Compound	Space group	Case	Functional	Remark	Formation energy E_f [eV]
GaInPSb	R3m, no. 160	neutral hydrogen interstitial defect (H_i), relative to the pure elements, supercell of 28 atoms	PET-OMat-S (machine-learned potential)	-	0.40
BaF8Sr3	Pm-3m, no. 221	neutral hydrogen interstitial defect (H_i), relative to the pure elements, supercell of 24 atoms	SevenNet-l3i5 (machine-learned potential)	-	2.40
S5Se3Sn2Zr2	Cm, no. 8	neutral selenium on the tin site (Se_Sn) (next to 5 S and 1 Se), relative to the pure elements, supercell of 24 atoms	PBEsol	-	1.71
C4GeSiSn2	P-4m2, no. 115	neutral tin on the silicon site (Sn_Si), relative to the pure elements, supercell of 32 atoms	PBEsol	-	1.83
AlAs2GaIn4P4	P2, no. 3	neutral arsenic on the phosphorus site (As_P), relative to the pure elements, supercell of 24 atoms	PBEsol	-	0.11
MoS3TeW	P3m1, no. 156	neutral molybdenum on the tungsten site (Mo_W), relative to the pure elements, supercell of 24 atoms	r2SCAN+rVV10	doubtful: it includes the strain energy of another functional's geometry	-0.28
HfO8Zr3	Amm2, no. 38	neutral zirconium vacancy (V_Zr) (site 2 of 2), relative to the pure elements, supercell of 24 atoms	LDA	doubtful: it includes the strain energy of another functional's geometry	17.59
Al2C3Zr5	C2/m, no. 12	neutral carbon vacancy (V_C) (site 1 of 2), relative to the pure elements, supercell of 30 atoms	PBE	doubtful: it includes the strain energy of another functional's geometry	2.61